Calculated properties

compound  symmetry  functional  free-carrier plasma energy without interband screening [eV]  smallest principal Drude plasma energy ħω_p [eV]  lowest plasmon frequency [eV]  solar absorptance of an opaque sample [%]  visible light transmittance of a 10 nm film [%]  energy width ΔE of the hyperbolic window [eV]
Mn$_{2}$GaB$_{2}$  Cmmm, No. 65  DFT-r2SCAN  3.95  3.83  21.28  48  27  0.00